Calculated properties

| crystal | space group | case | theory | remark | ω_max(Γ) [cm^-1] |
|---|---|---|---|---|---|
| cubic Ga1 Ni1 P1 | F-43m | - | GGA-PBEsol | without LO-TO splitting | 229 |
| tetragonal Al1 As3 Ga2 | I-4m2 | -1% biaxial strain in the (001) plane | r²SCAN | without LO-TO splitting | 387 |
| trigonal C6 Mo3 Si2 Ti1 | P3m1 | +1.5% uniaxial strain along [0001] | r²SCAN | without LO-TO splitting | 748 |
| Cs2Ba2AsSb | P4mm | at 1 GPa | r2SCAN+D4 | without LO-TO splitting | 127 |